DFT results

Crystal & Space group & Case & Method & Result & measured \\
\hline
ZnPtTeO₆ & P4₂nm & temperature: 300 & r2SCAN & maximum directional lattice thermal conductivity at 300 K from the Boltzmann transport equation with r2SCAN 19.81 W/(m K); average lattice thermal conductivity κL at 300 K without isotope scattering (Boltzmann transport equation, r2SCAN) 17.91 W/(m K); four-phonon contribution to the total scattering rate of heat-carrying phonons at 300 K (BTE, r2SCAN) 7.7 %; thermal-conductivity-weighted median phonon mean free path at 300 K from r2SCAN BTE calculations 66.0 nm; BTE-calculated LTC along the a axis at 300 K using r2SCAN 16.32 W/(m K); lattice thermal conductivity along the b axis at 300 K (BTE, r2SCAN) 16.32 W/(m K) & - \\
MgTeBr & P2/m & - & r2SCAN+rVV10 & heat of formation -1.12 eV per atom & - \\
Cu3VSeS3 & Cmc21 & - & r2SCAN+rVV10 & compression modulus 48 GPa & - \\
HfSnS₃ & Pnma & carriers: electrons & HSE06 & me* (HSE06, lightest direction) 0.24 m_e; effective mass m* of electrons along the axis of largest mass from the HSE06 hybrid functional 5.73 m_e; assured HSE06 electron DOS effective mass 1.70 m_e; electron complexity factor (HSE06) 4.1; assured Nv*K* for electrons (HSE06) 4.1; minimum vertical separation between the two lowest conduction bands near the CBM (HSE06) 0.00 eV & - \\
BaAu2Ga2 & I4/mmm & (112) surface & r2SCAN+rVV10 & WF 3.34 eV & - \\
Cu₁₂Si₅O₁₆ & I23 & - & r2SCAN & theoretical EP at the smallest direct gap 0.00 eV & - \\
half-Heusler HfRhSb & - & - & r2SCAN & heat of formation -1.06 eV per atom & - \\
CaScInO4 & Pnma & wavelength: 193, thickness: 2000, diameter: 80, bias: 5, gap: HSE06, bands: semilocal & HSE06, with r2SCAN's spin-orbit correction & theoretical band gap energy Eg of the photodiode material 4.74 eV & - \\
NaGeB₆ & Imma & - & MPB, on r2SCAN with the gap of HSE06 & shortest wavelength with anomalous dispersion in a waveguide 593 nm & - \\
VO(BO₃) & P3 & - & r2SCAN+U & V/N 18.1 Å³ per atom & - \\
Sc₇Ti₄N₁₂ & P1 & (011) surface & r2SCAN & surface energy γ 1.53 J/m² & - \\
NaSrCaGeN₃ & C2/m & - & r2SCAN & volumetric mass density 4.13 g/cc; energy above the convex hull of competing phases -1 meV atom⁻¹; cohesive energy per atom 4.02 eV per atom & - \\
rhombohedral copper scandium oxide & - & - & r2SCAN+U & volumetric mass density 4.57 g/cc; energy above the convex hull of competing phases 3 meV atom⁻¹ & - \\
TiMo3N4 & Fmm2 & - & r2SCAN & compression modulus 356 GPa & - \\
NiPd(BO₃)₂ & R3̄ & - & r2SCAN+U & theoretical band-gap energy 1.93 eV & - \\
sillenite-type Bi₁₂GeO₂₀ & - & - & r2SCAN with independent particles and HSE06's gap, at long wavelengths & IPA birefringence Δn(0) in the static limit 0.000; static refractive index in the independent-particle approximation 2.30 & refractive index = 2.545 (single crystal, at 633 nm) \\
Pm₂BiI₂ & R3̄m & - & rev-vdW-DF2 & V/N 36.8 Å³ per atom & - \\
1T-iridium ditelluride & - & - & r2SCAN+rVV10 & volumetric mass density 10.17 g/cc; cohesive energy per atom 4.51 eV per atom; DOS at EF 0.566 per eV per atom & density = 10.3 g/cm³ (X-ray density) \\
GaGe₂Si₄As & R3m & temperature: 300 & r2SCAN & maximum directional lattice thermal conductivity at 300 K from the Boltzmann transport equation with r2SCAN 55.67 W/(m K); average lattice thermal conductivity κL at 300 K without isotope scattering (Boltzmann transport equation, r2SCAN) 55.87 W/(m K); four-phonon contribution to the total scattering rate of heat-carrying phonons at 300 K (BTE, r2SCAN) 7.9 %; thermal-conductivity-weighted median phonon mean free path at 300 K from r2SCAN BTE calculations 153.2 nm; BTE-calculated LTC along the a axis at 300 K using r2SCAN 55.67 W/(m K); lattice thermal conductivity along the b axis at 300 K (BTE, r2SCAN) 55.67 W/(m K) & - \\
Lu₄Cu₃ZnSn₄ & P6₃/mmc & - & r2SCAN & heat of formation -0.59 eV per atom & - \\
6H-gallium phosphide & P6₃mc & temperature: 300, bands: hse06, carriers: holes, doping: 19 & strained cells' stresses (r2SCAN) & longitudinal modulus CL as entered in AMSET 165 GPa & - \\
Mg₂NiO₃ & C2/m & - & r2SCAN+U & maximum atomic magnetic moment μ_max 1.69 μB; saturation magnetisation μ_0M_s 0.00 T; energy advantage of parallel spin alignment over the best alternative arrangement -2 meV per magnetic atom & - \\
Ca₂Zr₇O₁₆ & P1 & - & r2SCAN & volumetric mass density 5.28 g/cc; cohesive energy per atom 7.23 eV per atom & - \\
Sc₃As₂S & Immm & - & r2SCAN+rVV10 & V/N 19.4 Å³ per atom & - \\